Calculated properties

r2SCAN+rVV10 predicts that Pd2IrTe6 [C2/m] has a lightness (L*) of 76, a CIELAB a* (+ red, − green) of 1, a CIE 1976 b* coordinate of 3 and a C* value in CIELAB color space of 3.

r²SCAN predicts that silicon diphosphate (SiP2O7) [P2_1/c] has an electric field gradient Vzz at Si of 3.42 ×10²¹ V/m², an EFG asymmetry parameter η at the Si site of 0.27, an electric field gradient Vzz at P of 5.02 ×10²¹ V/m² and an EFG asymmetry parameter η at the P site of 0.26.

r²SCAN gives Ta2MoRh [Fm-3m] a 5d-projected electron count per Ta site in the occupied bands of 3.8, a Ta 5d-band center vs. EF (occupied states) of -3.15 eV, a 4d-projected electron count per Mo site in the occupied bands of 5.5, a Mo 4d-band center vs. EF (occupied states) of -2.60 eV, a 4d-projected electron count per Rh site in the occupied bands of 8.1 and a Rh 4d-band center vs. EF (occupied states) of -3.90 eV.

r²SCAN predicts that K3Pr2SmO6 [C2/m] has a heat of formation of -2.83 eV/atom.

r²SCAN predicts that Ra3Am2O7 [I4/mmm] has a net magnetic moment μ of 0.00 μB/atom.

r2SCAN+rVV10 gives Sn4GeSe6 [Cc] an effective electron mass at 9° to the [101] direction of 0.88 mₑ, a conduction-band effective mass along b of 1.1 mₑ and an effective electron mass at 9° to the [10−1] direction of 1.5 mₑ.

r2SCAN+rVV10 shifted to the HSE06 gap predicts that FrLiCu2Cl4 [I222] has a n∞ of 1.71, an optical permittivity ε_opt of 2.92, a refractive index n (λ = 589 nm) of 1.74, a birefringence in the long-wavelength limit of 0.020, a Δn at 589 nm of 0.029 and an Abbe coefficient of 33.

r²SCAN gives Ca2PdAu [Fm-3m] a distance between the nearest calcium and gold atoms of 3.08 angstrom and a distance between the nearest calcium and palladium atoms of 3.08 angstrom.

r²SCAN predicts that PtSnTe [Pca21] has a bulk modulus (K) of 106 GPa.

r²SCAN predicts that VSbS2 [C2/c] has an elastic constant C11 of 190 GPa, an elastic constant C12 of 33.3 GPa, an elastic constant C13 of 50.4 GPa, an elastic constant C22 of 122 GPa, an elastic constant C23 of 32.3 GPa and an elastic constant C33 of 108 GPa.

r²SCAN gives MnRu4Ga3 [I4/mmm] a 3d-projected electron count per Mn site in the occupied bands of 5.5, a Mn 3d-band center vs. EF (occupied states) of -2.71 eV, a 4d-projected electron count per Ru site in the occupied bands of 7.4, a Ru 4d-band center vs. EF (occupied states) of -2.27 eV, a 4s-projected electron count per Ga site in the occupied bands of 1.0 and a Ga 4s-band center vs. EF (occupied states) of -7.42 eV.

r2SCAN+U predicts that FrMgFeF6 [Imma] has a mean atomic volume of 15.6 Å^3/atom.